DFT results

(-111)-oriented monoclinic HfO2 after surface hydroxylation (2.3 × 10¹⁴ terminal and 2.3 × 10¹⁴ bridging OH groups/cm²), O atom (in CH3O3S; bonded to S, and to Hf of the surface; one of 2 alike) of reacted MeSO3H (split into CH3O3S (on Hf) and H (on O)), coverage 0.76 per nm² by HSE06 ΔSCF on r2SCAN+rVV10 geometries (remark: its lab check passed, but had no case like this; other products may be lower) => core-level O 1s binding energy (from the vacuum level of the adsorbate-free surface, calibrated to one measured line) 537.01 eV, core-level O 1s binding-energy shift (relative to the substrate's own line) 1.81 eV
α-cristobalite SiO2 (101) with silanol number α_OH = 4.9 nm⁻² (single silanols), surface O atom (bonded to H and Si, and to Al of the adsorbate; donating an H bond to O; 0.1 Å below the adsorbate-free surface's top heavy atom) beside intact adsorbed AlBr3, coverage 0.61 per nm² by r2SCAN ΔSCF on r2SCAN+rVV10 geometries (remark: its lab check passed, but had no case like this) => core-level O 1s binding energy (from the vacuum level of the adsorbate-free surface, calibrated to one measured line) 539.91 eV, core-level O 1s binding-energy shift (relative to the substrate's own line) 1.94 eV, initial-state part of the O 1s shift (relative to the substrate's own line) 1.84 eV, final-state (screening) part of the O 1s shift (relative to the substrate's own line) 0.10 eV
amorphous layers of HfO2 and SiO2 between TiN(001) contacts with 1.7 × 10¹⁴ cm⁻² of additional oxygen, added O atom (bonded to 1 Ti at 1.70 Å and 1 Si at 1.81 Å with an angle of 160°; 2.0 Å into the amorphous SiO2 from the electrode's outer plane) at interstitial O (2.0 Å into the amorphous SiO2 from the electrode's outer plane) in a stack by LAK ΔSCF on r2SCAN geometries (remark: atoms' shifts narrowly missed their lab check; one small model of the interface; the oxide's binding energies are probably too high) => core-level O 1s binding energy (from the Fermi level, calibrated to one measured line) 529.60 eV
H:Si0.5Ge0.5(100)-(2×1) with both atoms of every dimer singly H-terminated, O atom (in CH3O2; bonded to C, and to Si of the surface) of reacted HCOOH (turned into CH3O2 (with H from the slab, on Si)), coverage 0.82 per nm² by r2SCAN ΔSCF on r2SCAN+rVV10 geometries (remark: one random arrangement of the alloy; other products may be lower) => core-level O 1s binding energy (from the vacuum level of the adsorbate-free surface, calibrated to one measured line) 536.33 eV
Al2O3(0001) (α phase, clean surface), surface O atom (bonded to 5 Al; 2.1 Å below the adsorbate-free surface's top heavy atom; one of 3 alike) beside the adsorbed product of the step SiMe2(NMe2)2 → SiMe2(NMe2)* + NMe2*, coverage 0.73 per nm² by r2SCAN ΔSCF on r2SCAN+rVV10 geometries (remark: its lab check passed, but had no case like this; the product may have lower forms) => core-level O 1s binding energy (from the vacuum level of the adsorbate-free surface, calibrated to one measured line) 535.88 eV, core-level O 1s binding-energy shift (relative to the substrate's own line) 0.54 eV, initial-state part of the O 1s shift (relative to the substrate's own line) 0.61 eV, final-state (screening) part of the O 1s shift (relative to the substrate's own line) -0.07 eV
clean c-TaN(100) with a distorted structure, O atom (in C2H3O; bonded to C, and to Ta of the surface) of reacted acetic acid (split into C2H3O (on Ta) and OH (on Ta)), coverage 0.65 per nm² by PBEsol ΔSCF on r2SCAN+rVV10 geometries (remark: its lab check passed, but had no case like this; the thin slab distorts; the surface is metastable, as it has a lower form; the slab is probably too thin, so it may be 0.4 eV off; other products may be lower) => core-level O 1s binding energy (from the Fermi level, calibrated to one measured line) 531.62 eV
bare Mo(110) slab, O atom (bonded to Mo, and to Mo of the surface) of intact adsorbed MoO2Cl2, coverage 0.89 per nm² by RPBE ΔSCF on r2SCAN+rVV10 geometries (remark: its lab check passed, but had no case like this; partly dissociated, with a bond stretched by over 18%; at best metastable, as a reacted form is lower) => core-level O 1s binding energy (from the Fermi level, calibrated to one measured line) 529.93 eV
Ru(0001) with a quarter monolayer of atomic oxygen adsorbed at hcp hollows in a (2×2) arrangement, surface O atom (bonded to 3 Ru, and to Mo of the adsorbate; 0.1 Å above the adsorbate-free surface's top heavy atom) beside intact adsorbed Mo(NMe2)4, coverage 0.99 per nm² by r2SCAN ΔSCF on r2SCAN+rVV10 geometries (remark: its lab check passed, but had no case like this; partly dissociated, with a bond stretched by over 18%) => core-level O 1s binding energy (from the Fermi level, calibrated to one measured line) 530.55 eV
AlN(0001) with three NH2 and one NH3 per four outermost Al atoms, one on each, O atom (bonded to Mo; accepting an H bond from N; one of 2 alike) of intact adsorbed MoO2Cl2, coverage 1.00 per nm² by r2SCAN ΔSCF on r2SCAN+rVV10 geometries (remark: its lab check passed, but had no case like this; the slab has an unscreened polarization field; the slab's own field lowers the top's lines by roughly 0.55 eV against the substrate's; less sure, as electrons probably drifted into a level that the hole pulls down) => core-level O 1s binding energy (from the vacuum level of the adsorbate-free surface, calibrated to one measured line) 535.24 eV
metal-insulator-metal structure with W(110) electrodes and an amorphous Al2O3 dielectric, O atom (bonded to 3 Al at 1.79 to 1.82 Å; 3.5 Å into the amorphous Al2O3 from the electrode's outer plane) in a stack by r2SCAN ΔSCF (remark: atoms' shifts narrowly missed their lab check; one small model of the interface; the stack has a lower, rebuilt form; the oxide's binding energies are probably too high) => core-level O 1s binding energy (from the Fermi level, calibrated to one measured line) 531.39 eV
bare Cu(111), O atom (bonded to Ru, and to 3 Cu of the surface; one of 3 alike) of intact adsorbed RuO4, coverage 1.14 per nm² by RPBE ΔSCF on r2SCAN+rVV10 geometries (remark: its lab check passed, but had no case like this) => core-level O 1s binding energy (from the Fermi level, calibrated to one measured line) 529.79 eV
OH-terminated amorphous InGaZnO4 (6.9 OH nm⁻²), O atom (in AlClHO; bonded to H and Al, and to Zn of the surface) of the adsorbed product of the step O-AlMeCl* + H2O → O-AlCl(OH)* + CH4 (earlier: AlMe2Cl monomer binds at O-H and loses Me as CH4), coverage 0.86 per nm² by PBEsol ΔSCF on r2SCAN+rVV10 geometries (remark: its lab check passed, but had no case like this; one small patch, and a learned potential made the glass; the surface is metastable, as it has a lower form; the product may have lower forms) => core-level O 1s binding energy (from the vacuum level of the adsorbate-free surface, calibrated to one measured line) 537.15 eV, core-level O 1s binding-energy shift (relative to the substrate's own line) 2.51 eV